We ran DFT-HSE06 on a selenium dopant on a sulfur site (next to 1 Ga and 3 Rh) in GaRh5S8 (F222, #22) (site fraction 1/16) and found that its electronic DOS in a window of about ±0.4 eV centered on the Fermi energy is 0.060 states/eV per atom.
We ran DFT (LDA) on a (110) slab of Sc3BC3 (P4/mmm, #123) (t_film = 7.0 Å) and found that its electronic DOS in a window of about ±0.2 eV centered on the Fermi energy is 0.211 states/eV per atom.
When a (110) slab of ScRbCs2F6 (Fm-3m, #225) (t_film = 13.2 Å) is calculated with DFT-HSE06, the surface energy per unit area is 0.26 J m⁻².
When an arsenic dopant on a platinum site in Cr3Si-type PtMo3 (site fraction 1/8) is calculated with DFT-r2SCAN, the electronic DOS in a window of about ±0.4 eV centered on the Fermi energy is 0.876 states/eV per atom.
We ran SevenNet-0 (machine-learned potential) on the (0001) surface of WNi3 (P63/mmc) (8.4 Å film) and found that its surface energy per unit area is 2.21 J m⁻².
We ran DFT-r2SCAN on Pb substituting for Al in rhombohedral LaAlO3 (R-3c) (12.5% Pb) and found that its a is 5.499 Å, its lattice constant c is 13.32 Å, its mean dopant-site bond length (CN = 6) is 2.205 Å and its ΔV_atom/V_atom is 6.574 %.
When a neutral N interstitial in MgIrPtZn (F-43m) (32-atom cell) is calculated with DFT-r2SCAN, the electronic DOS in a window of about ±0.4 eV centered on the Fermi energy is 0.333 states/eV per atom.
When a calcium dopant on a sodium site in elpasolite cesium sodium lanthanum chloride (Fm-3m, #225) (site fraction 1/4) is calculated with DFT-r2SCAN (remark: doubtful), the total magnetization of the cell is 1 μB.